Computed values

wurtzite aluminium nitride, complex formed by Ga at the Al position and Mg at the Al position, charge 0, spin 1/2, about Cs symmetry, nucleus: N with 2 Al at 1.90 Å, 1 Ga at 1.96 Å and 1 Mg at 2.24 Å, with the most spin by PBEsol on HSE06 geometries => ¹⁴N isotropic hyperfine coupling constant 9.33 MHz, ¹⁴N dipolar HFCC A$_{dip}$ (A∥ = A$_{iso}$ + 2A_dip) 19.0 MHz, C$_{Q}$(¹⁴N) 2.61 MHz, spin-up minus spin-down electron count in the atom's Voronoi cell 0.406 electrons
wurtzite gallium mononitride in P6$_{3}$mc, hexagonal, complex formed by P at the N position and a N self-interstitial, charge 0, spin 1/2, about Cs symmetry, nucleus: N with 1 P at 1.61 Å and 3 Ga at 1.89 to 2.18 Å, part of the defect, 1.61 Å from the atom with the most spin by PBEsol on HSE06 geometries => ¹⁴N isotropic hyperfine coupling constant 4.07 MHz, ¹⁴N dipolar HFCC A$_{dip}$ (A∥ = A$_{iso}$ + 2A_dip) 8.19 MHz, C$_{Q}$(¹⁴N) -2.50 MHz, spin-up minus spin-down electron count in the atom's Voronoi cell 0.137 electrons
boron nitride in F$\bar{4}$3m, cubic, complex formed by Mg at the B position and H in an interstitial position, charge -1, spin 1/2, about C3v symmetry, nucleus: N with 4 B at 1.56 to 1.59 Å, 3.14 Å from the atom with the most spin, mean of 3 alike by r²SCAN on HSE06 geometries (remark: this charge is never the stable one; in a test radical the isotropic part was over 25% off the all-electron value) => ¹⁴N isotropic hyperfine coupling constant 6.91 MHz, ¹⁴N dipolar HFCC A$_{dip}$ (A∥ = A$_{iso}$ + 2A_dip) 0.21 MHz
β-Si3N4 in P63/m, interstitial Ag, charge 0, spin 1/2, about C3h symmetry, nucleus: N with 3 Si at 1.73 to 1.74 Å, 5.23 Å from the atom with the most spin, mean of 3 alike by r²SCAN on HSE06 geometries (remark: in a test radical the isotropic part was over 25% off the all-electron value) => ¹⁴N isotropic hyperfine coupling constant 1.36 MHz, ¹⁴N dipolar HFCC A$_{dip}$ (A∥ = A$_{iso}$ + 2A_dip) 0.08 MHz